crystal & case & method & remark & result \\
\hline
SiCl2SiCl3 adsorbed on Si-terminated C54 TiSi2(111) with 8.8 × 10¹⁴ atoms/cm² of predeposited Si & 1.36 nm² cell & RPBE//rev-vdW-DF2 & the same calculation in rev-vdW-DF2 missed its lab check on clean surfaces & formation energy relative to HCl(g), SiH4(g) and H2(g) -3.34 eV; change in E_ads with respect to the pristine surface (positive = less strongly bound) -0.06 eV \\
amorphous gallium zinc oxide (Ga:Zn = 1:5 in atomic ratio) with interstitial fluorine & at a site where it rests at charge -1 as a fluoride ion, with F bonded to Zn at 2.03 Å, Zn at 2.05 Å, Fermi level at the conduction band minimum, against ½F2 & HISS & a learned potential made the glass; not checked against measurements; one site in one model & E_f (q = -1) -3.81 eV \\
adsorbed CH3N on the Al-terminated γ-TiAl(110) surface & - & RPBE//rev-vdW-DF2 & the same calculation in rev-vdW-DF2 missed its lab check & formation energy relative to CH4(g), NH3(g) and H2(g) 0.81 eV \\
adsorbed SiI on the silicon-terminated (210) surface of TiSi (indexed with b < c < a) & - & r2SCAN+rVV10//rev-vdW-DF2 & the same calculation in rev-vdW-DF2 missed its lab check & formation energy relative to SiH4(g), HI(g) and H2(g) -1.20 eV \\
OH adsorbed on the Ir(111) surface precovered with 7.8 × 10^14 CH/cm² & 1.03 nm² cell & rev-vdW-DF2 & this method missed its lab check on clean surfaces & formation energy relative to H2O(g) and H2(g) 0.23 eV; change in E_ads with respect to the pristine surface (positive = less strongly bound) 0.03 eV \\
oxygen interstitial close to the amorphous HfO2/amorphous InGaZnO4 interface & 1.8 Å into the amorphous HfO2 from interface 1, bonded to 3 Hf at charge +2, bonded to 1 Ga + 2 Hf + 1 In at charge -2, Fermi level at the VBM of amorphous InGaZnO4, against O2 molecules & r2SCAN & one site in one model; the defect moves or rebonds away from this site; not checked against measurements & E_f (q = 0) 0.44 eV; E_f (q = -1) 2.33 eV \\
Si-site vacancy near SiO2 on Si(001), model #3 & 4.8 Å into the Si from interface 2, at a site bonded to 4 Si, Fermi level at the VBM of Si, against Si & HSE06 & one site in one model; a nearby site is lower; a lower state of another sort isn't counted; not checked against measurements & E_f (q = 0) 3.38 eV \\
CH2OH adsorbed on Br-precovered Mo(110) with 6.2 Br atoms per nm² & 1.12 nm² cell & r2SCAN+rVV10//rev-vdW-DF2 & the same calculation in rev-vdW-DF2 missed its lab check on clean surfaces & formation energy relative to CH4(g), H2O(g) and H2(g) 1.04 eV; change in E_ads with respect to the pristine surface (positive = less strongly bound) 0.57 eV \\
O_i in amorphous InGaZnO4 with a low mass density of 5.53 g/cm³ & at a site where it rests at charge 0 as a peroxide ion, with O bonded to Ga at 1.87 Å, Zn at 1.95 Å, and O bonded to Zn at 1.96 Å, Zn at 2.19 Å, Fermi level at the conduction band minimum, against ½O2 & HSE06 & a learned potential made the glass; not checked against measurements, and a related check on crystals missed; a single hole may be bound too weakly; one site in one model & E_f (q = -1) -0.04 eV \\
amorphous indium zinc oxide (In:Zn = 1:3 in atomic ratio) with interstitial fluorine & at a site where it rests at charge -1 as a fluoride ion, with F bonded to Zn at 1.96 Å, Zn at 2.31 Å, Fermi level at the conduction band minimum, against ½F2 & HSE06 & a learned potential made the glass; not checked against measurements; one site in one model & E_f (q = -1) -2.44 eV \\
Zn(C2H5) adsorbed on the Ru(0001) surface & - & r2SCAN+rVV10//rev-vdW-DF2 & the same calculation in rev-vdW-DF2 missed its lab check & reaction energy of formation from solid zinc, gaseous CH4 and gaseous H2 0.78 eV \\
amorphous indium gallium zinc oxide (In:Ga:Zn = 2:1:3 in atomic ratio) with interstitial oxygen & at a site where it rests at charge 0 as a peroxide ion, with O bonded to Zn at 1.95 Å, Zn at 2.13 Å, In at 2.24 Å, and O bonded to Zn at 2.02 Å, Ga at 2.16 Å, Zn at 2.47 Å, Fermi level at the conduction band minimum, against ½O2 & HISS & a learned potential made the glass; not checked against measurements, and a related check on crystals missed; one site in one model; includes a lasting rearrangement of the glass & E_f (q = -2) -1.13 eV \\
CCHCHCHC/RuSi(110) (CsCl-type, Ru/Si-terminated) & - & r2SCAN+rVV10//rev-vdW-DF2 & the same calculation in rev-vdW-DF2 missed its lab check & formation energy relative to CH4(g) and H2(g) 7.29 eV \\
surface vacancy on fcc Rh(100) & in a larger cell of 175 sites, ideal cut & r2SCAN & not checked against measurements; may include the magnetism of the slab's underside; uses lower magnetic states in which it wasn't relaxed & formation energy relative to the bulk 0.68 eV \\
SiCl2OH/MoSi2(110) (tetragonal phase, Mo/Si-terminated) & - & r2SCAN+rVV10//rev-vdW-DF2 & the same calculation in rev-vdW-DF2 missed its lab check; some starts fell apart, so it may be short-lived & formation energy with H2O(g), SiH4(g), HCl(g) and H2(g) as reference species -3.97 eV \\
cyclo[CH(SiCl2)CHCHCHCH] adsorbed on Ni-terminated δ-Ni2Si(100) (axes b < a < c) & - & rev-vdW-DF2 & this method missed its lab check & formation energy with HCl(g), SiH4(g), CH4(g) and H2(g) as reference species 1.33 eV \\